Simulation summary

wurtzite BP (space group P63mc) by r2SCAN+rVV10 → me* 0.33 mₑ [expt.: BP (zincblende, F-43m): electron mass 0.67 m_e (300 K)]
rhombohedral N3Na (space group R-3m, rhombohedral) by DFT-LDA → me* 1.42 mₑ
wurtzite CdSe, P = 2 GPa by DFT-LDA → me* 0.05 mₑ [expt.: CdSe (P63mc) at ambient pressure: electron mass 0.13 m_e (mean value)]
cubic BaCl2 (space group Fm-3m), at 6 GPa by PBEsol+D3 (remark: doubtful) → me* 1.25 mₑ
InAlP2 (space group P3m1), -0.8% biaxial strain in the (0001) plane by DFT (PBEsol) → me* 0.36 mₑ
tetragonal ClHNa2 (space group P4/mmm, tetragonal) by rSCAN (remark: doubtful) → me* 0.44 mₑ
tetragonal MgO2Zn (space group P4/mmm, tetragonal) by AM05 → me* 0.23 mₑ
zinc-blende CdTe (space group F-43m), +1.5% uniaxial strain along [001] by DFT (PBEsol) → me* 0.05 mₑ [expt.: unstrained CdTe (F-43m): electron mass 0.0963 m_e]
rhombohedral S2TlY (space group R-3m, rhombohedral), at the lattice parameters of KYS2 by DFT (PBEsol) → me* 0.68 mₑ
Cu2O (space group Pn-3m), -1.5% biaxial strain in the (001) plane, other dimensions held by DFT (PBEsol) → me* 0.96 mₑ [expt.: unstrained Cu2O (cuprite, Pn-3m): electron mass 0.99 m_e (polaron mass, before polaron correction)]
cubic AuK3O (space group Pm-3m, cubic), biaxial ε∥ = -1.5%, (001) plane by PBEsol+D3 (remark: doubtful) → me* 0.29 mₑ
fluorite CdF2 (space group Fm-3m) by DFT-LDA → me* 0.37 mₑ [expt.: electron mass 0.4 m_e]